- NaAgSnO3 [C2/m]: r2SCAN meta-GGA bulk modulus B_0 99 GPa